| Formula | System | Method | Result |
|---|---|---|---|
| CaF2-type platinum dialuminide | - | PW91 | density of electronic states g(E) within roughly 0.2 eV on either side of the Fermi level 0.393 states/eV per atom; average electron speed at the Fermi level 9.890 10⁵ m/s |
| TaNb | (010) film, about 14 Å thick ({110} on the underlying cubic axes), with Hf for the outermost Nb | LDA (VWN) | density of electronic states g(E) within roughly 0.2 eV on either side of the Fermi level 1.426 states/eV per atom |